First-principles data

PET-OMAD-S (machine-learned potential) gives GaAl7Sb2As6 (Pm, monoclinic) a volume of 24.3 Å³ per atom.
PET-OMat-S (machine-learned potential) gives Ti4Ni5Ga (P4/mmm, tetragonal) a volume of 13.4 Å³ per atom.
r2SCAN-L predicts that CsK2InBr4 (I4/mmm) has a volume of 39.2 Å³ per atom.
vdW-DF-cx gives Sc3Ga (Pm-3m, cubic) a volume of 20.4 Å³ per atom.
DFT (PBEsol) gives Ba2Pd3 (R-3m, rhombohedral) a volume of 27.5 Å³ per atom.
PET-OMat-S (machine-learned potential) predicts that TiNbRu3Al3 (Pmm2, orthorhombic) has a volume of 15.0 Å³ per atom.
r2SCAN meta-GGA predicts that Ag2AuCu5 (Amm2) has a volume of 13.7 Å³ per atom.
DFT (PBEsol) gives EuPd5 (P6/mmm, hexagonal) ((0001) biaxial strain, ε = +1%) a volume of 17.9 Å³ per atom.